Computed values

(001)-oriented monoclinic HfO₂ on amorphous SiO₂, O atom (bonded to 1 Si at 1.63 Å and 2 Hf at 2.02 to 2.35 Å; 3.3 Å from the defect's centre; at the interface) at an O vacancy (charge -1; spin moment 1 μB; 0.2 Å into the monoclinic HfO2 from the interface) in a stack
functional: PBEsol ΔSCF on HSE06 geometries
remark: atoms' shifts narrowly missed their lab check; one small model of the interface; the mean of any spin-split line
O 1s core-level shift relative to the same atom in the defect-free structure: -0.30 eV

the reaction Ni(PF3)4(g) + 1/3 Si3H8(g) → NiSi(s) + 4 PF3(g) + 4/3 H2(g)
functional: ωB97M(2) with measured sublimation enthalpies and rev-vdW-DF2's formation energy of the solid
remark: the same calculation in ωB97M-V missed its lab check
ΔH_298K for the reaction: 2.42 eV

c-BN, B self-interstitial, in the q = +3 charge state
functional: DFT (r2SCAN)
Bader charge of one B atom 0.0 Å from the defect center: 2.26 e
⟨q_Bader⟩ over 4 N atoms at 1.5 Å from the defect centre: -2.23 e
⟨q_Bader⟩ over 6 B atoms at 2.0 Å from the defect centre: 2.21 e
⟨q_Bader⟩ over 5 N atoms at 3.0 Å from the defect centre: -2.20 e

isolated Co atom on a suspended pristine 1T-ZrS₂ monolayer, at the relaxed adatom position
functional: r2SCAN+rVV10
Bader charge of Co: 0.62 e
minimum Co–S distance: 2.21 Å
minimum Co–Zr distance: 2.93 Å

monoclinic HfO₂ (space group P2₁/c), complex of substitutional Al on the Hf site and substitutional N on the O site, charge +3, spin 1/2, on the O site with 3 Hf at a mean 2.08 Å, about C1 symmetry, nucleus: Hf with 6 O at 2.00 to 2.24 Å and 1 N at 2.84 Å, 2.84 Å from the atom with the most spin
functional: hybrid DFT (HSE06)
integrated spin magnetization in the atom's Voronoi volume: 0.011 electrons
d-orbital spin population in the atom's PAW sphere: 0.009 electrons

the reaction CH3N(CH)CHCN(CH2)CH3* → CH3N(C)CHCN(CH2)CH3* + H* on Co(0001)
functional: RPBE//rev-vdW-DF2
remark: not checked against measurements
energy of reaction with all species adsorbed separately: -0.57 eV

Mo–ring bond cleavage in adsorbed Mo(cyclo[C(CHCH₃)CHCHCHCHCH]) on Mo(111), giving Mo* and cyclo[C(CHCH₃)CHCHCHCHCH]*
functional: optB88-vdW//rev-vdW-DF2
remark: this method puts whole depositions too far uphill
energy of reaction with all species adsorbed separately: 0.25 eV

V_O plus 2 N replacing 2 neighboring O, near the a-HfO₂/a-In₂O₃ heterointerface, d_int = 0.6 Å (in a-In₂O₃, from interface #1)
functional: DFT (r2SCAN)
remark: one site in one model; one charge is only metastable; the glass itself may hold the carrier; includes a wider rearrangement of the stack; the same calculation in HSE06 missed its lab check
trap energy E_T − E_V for the +1/0 transition, with respect to the a-In₂O₃ valence band: 1.90 eV

amorphous SiO2 with 4.1 OH per nm², tetrakis(dimethylamido)hafnium adsorbed on a full inhibitor layer of 1,2,4-triazole (bound by triazole + OH* → C2H2N3* + H2O; 3.4 per nm²), 1.45 nm² cell
functional: rev-vdW-DF2//r2SCAN+rVV10
remark: not checked against measurements; one patch of a glass that a learned potential made; the slab has a lower form
non-dissociative adsorption energy (negative if bound): -0.87 eV

*SiF₃I → *SiF₃ + *I on NiSi₂(111) (Si-terminated)
functional: r2SCAN+rVV10//rev-vdW-DF2
remark: not checked against measurements
energy of reaction with all species adsorbed separately: -1.16 eV

diamond cubic Si (space group Fd-3m), interstitial H, net spin 0 μB at charge +1 and 1 μB at charge 0
functional: HSE06 + one-dimensional multiphonon theory
remark: one charge is never the lowest (negative U); from an extrapolated curve; other routes probably dominate; such values missed their lab check badly, and real capture can be far faster
electron capture cross section by direct multiphonon emission at 300 K for the defect in charge state +1: 1.1e-14 cm²
electron capture cross section by direct multiphonon emission at 150 K for the defect in charge state +1: 1.2e-14 cm²
electron capture cross section by direct multiphonon emission at 450 K for the defect in charge state +1: 1.2e-14 cm²
direct multiphonon rate coefficient for electron capture at T = 300 K into the defect with initial charge q = +1: 2.2e-07 cm³/s
E_a of the electron capture cross section around 300 K, defect initially in charge state +1: 0.00 eV

cubic Laves phase CaPd₂, crystal structure from r2SCAN
functional: HSE06 + Boltzmann transport with a constant mean free path
remark: not checked against measurements
three-axis average of the transverse orbital MR at a field-mean free path product of 100 T nm: 1.3 %
three-axis average of the transverse orbital MR at a field-mean free path product of 1000 T nm: 53 %
longitudinal orbital magnetoresistance Δρ/ρ at Bℓ = 100 T nm, averaged over three axes: 0.56 %
longitudinal orbital magnetoresistance Δρ/ρ at Bℓ = 1000 T nm, averaged over three axes: 13 %